Ba1 In3 Mg2 [P63/mmc, No. 194] was studied in r2SCAN, where its ε″ (interband, 3 eV) equals 8.7 and its ε″ (interband, 5 eV) equals 3.0.